formula & symmetry & functional & result & experimental value \\
\hline
Ga4(OH)8Cl3F & P1, triclinic & HSE06 hybrid DFT & computed Eg^dir 5.09 eV; computed band-gap energy (incl. SOC) 5.06 eV & - \\
β-As2Te3 & - & HSE06 hybrid DFT & computed Eg^dir 0.56 eV & As2Te3 (monoclinic, C2/m): band gap = 1.0 eV (0 K) \\
NaLi8Sb3 & P-3m1 & HSE06 hybrid DFT & computed Eg^dir 2.14 eV; computed band-gap energy (incl. SOC) 0.99 eV & - \\
SrAl2Te4 & P4/nbm & HSE06 hybrid DFT & computed Eg^dir 2.16 eV & - \\
SnMoO4F2 & P-1, triclinic & HSE06 hybrid DFT & computed Eg^dir 4.86 eV; computed band-gap energy (incl. SOC) 4.86 eV & - \\
LuScAl2O6 & Pmn21 & HSE06 hybrid DFT & computed Eg^dir 6.97 eV; density 6.40 g/cm^3; decomposition energy (negative if stable) 38 meV/atom & - \\
SrFeO4 & I41/amd, tetragonal & HSE06 hybrid DFT & computed Eg^dir 3.23 eV & - \\
NaLiSn2N2 & Pm & HSE06 hybrid DFT & computed Eg^dir 2.27 eV & - \\
K2PdSi5S12 & C2/m, monoclinic & HSE06 hybrid DFT & computed Eg^dir 2.62 eV & - \\
Be2SiCN4 & I-4, tetragonal & HSE06 hybrid DFT & computed Eg^dir 4.95 eV; density 3.31 g/cm^3 & - \\
CsNbOF4 & C2, monoclinic & HSE06 hybrid DFT & computed Eg^dir 6.39 eV & - \\
Ce3CdAlS7 & P63, hexagonal & HSE06 hybrid DFT & computed Eg^dir 3.38 eV & - \\